PdMg3(10-10) slab in P63/mmc by r²SCAN => γ_surf 0.97 J m⁻²
Al10Ir2Ca(010) slab in Cmcm by r²SCAN => γ_surf 1.32 J m⁻²
Ga2Ag2TeSe3 in C2, temperature: 600, bands: hse06, carriers: holes, doping: 19 by strained cells' levels (r²SCAN, without spin-orbit coupling) => hole deformation potential 2.6 eV
U2Co2In in P4/mbm by r²SCAN => shear modulus μ 22 GPa, Young's modulus of elasticity 62 GPa